AgCu₂(101̄0) slab (P3̄m1, #164), 9.3 Å thick layer by EAM (force field) => specific surface energy 1.1 J/m²
AgP2SbSe6 (C2), sheet, 2 layers by r²SCAN+rVV10 => harmonic mean of the directional hole effective masses 1.010 m₀
luzonite-type InGa₃N₄ by HSE06 (remark: doubtful: it includes the strain energy of another functional's geometry) => enthalpy of mixing ΔH_mix from the F4̄3m end members InN and GaN 44.95 meV per atom
Bi₂GaAlSb₄ (I4̄2m, #121) by r2SCAN => computed energy gap 0.0 eV
Ge₃Si₃N₈ (P6̄, #174), neutral Ge vacancy, 28 atoms per supercell by PBE => total magnetization of the cell 3.955 Bohr magnetons, maximum spin magnetic moment on a single atom 0.322 Bohr magnetons
MgZnO₂ (P4̄m2, #115), O-site N, 1-in-16 replacement by PBE (remark: doubtful) => substitution energy 5.3 eV
Te8S (C2), (100) surface, 11.0 Å film by PBEsol => specific surface energy 0.2 J/m²
cubic CsO₄Cl by r2SCAN => unit-cell edge length a 7.866 Å, density 3.171 g/cm³, average distance from each atom to its closest neighbor 1.760 Å, minimum distance between any two atoms 1.449 Å [expt.: a = 7.97 Å (cubic, high-temperature phase, above 220 C); CsO4Cl (phase not stated): density 3.327 g/cm³ (277 K, orthorhombic)]
Ge₃SSeTe (Cm, #8), Se-site P, 1-in-4 replacement by r²SCAN+rVV10 (remark: doubtful: it includes the strain energy of another functional's geometry) => substitution energy 0.9 eV
gallium(III) nitride (GaN), (101̄0) surface slab, ~8 Å thick, outermost Ga replaced by In by LDA => EA 4.8 eV
Sc₃InN₄ (C2/m, #12) by PBE => computed largest gap near E_F 0.831 eV, computed energy gap between occupied and unoccupied states 0.831 eV
K₂CaC₂O₆ (R3̄m, #166), neutral C vacancy, 33-atom cell, chemical potentials of the pure elements by r2SCAN => E_f 7.9 eV
SnSSe(110) slab (Imma, #74), 10.6 Å thick layer by LAK (remark: doubtful: it includes the strain energy of another functional's geometry) => specific surface energy 0.3 J/m²
PdNiGeSi (Pmn2₁, #31) by PBE => cell volume per atom 14 Å³/atom
HfSn₃Se₈ (P2/m, #10), 2D sheet, thickness 1 layer by LDA => WF 6.0 eV
CuPt-ordered InGaAs2 (R3m), neutral As-on-In antisite, 28-atom cell, from the pure elements by PET-OMat-S (machine-learned potential) => E_f 1.3 eV